DFT results

Within LDA, Gd- and F-doped o-Hf0.5Zr0.5O2 (Pca2₁), Gd on 12.5% of cation sites and F on 6.25% of anion sites (stress-free, one quasi-random Hf14Zr14Gd4O60F4 cell, single domain, axis 1 the long one and 3 along the polarization as counted from fluorite) (remark: not checked against measurements) is found to have a stiffness coefficient C44 of 84 GPa, a stiffness coefficient C55 of 86 GPa and a stiffness coefficient C66 of 119 GPa.
Within r²SCAN, F bound to the Mo vacancy in Mo2C (Pbcn) (F next to 3 Mo and 1 C) is found to have a Bader charge on F of -0.74 e and a QTAIM atomic basin volume of F of 9.6 Å³.